We ran r2SCAN+U on Na3MnCr2O6 [C2/m] and found that its electron DOS effective mass is 13 m₀, its effective density of states at the conduction band edge at 300 K is 1.2e+21 per cm³, its E(next same-spin CB) − E(lowest CB) is 1.46 eV, its hole effective mass mh* is 21 m₀, its effective hole mass for density of states calculations is 16 m₀ and its effective density of states in the valence band at 300 K is 1.7e+21 per cm³.
We ran DFT-r2SCAN on Sc2Mg2Ni [I4/mmm] and found that its mean atomic volume is 20.1 Å³/atom.
When Co5Pt4 [I4/mmm] is calculated with DFT-r2SCAN, the DOS at the Fermi level is 0.78 per eV per atom.
When SrY(BO3)2 [R-3] is calculated with DFT-r2SCAN, the elastic stiffness constant C15 is -6.2 GPa.